vanadium tantalum telluride VTaTe4 (P2/m) | PBE+D3(BJ) | N(E) within ~0.2 eV of EF 0.549 states/eV per atom | spin polarization P close to the Fermi level 13.06 % | maximum spin magnetic moment on a single atom 1.260 μ_B
graphite (C) (P63/mmc) | DFT-LDA | calculated HOMO-LUMO gap 0.000 eV
potassium lanthanum titanium oxide KLaTi2O6 (Cm), neutral V_Ti center (site 2 of 2), 30-atom cell | GGA-PBE | avg. 1NN radial relaxation around the defect (+ outward, − inward) 0.149 Å | max. displacement of host atoms 0.330 Å
ordered GeTe0.5S0.5Se, neutral S_Ge center (next to 2 S and 4 Se) in a sheet, 36-atom cell | r²SCAN | N(E) within ~0.4 eV of EF 0.271 states/eV per atom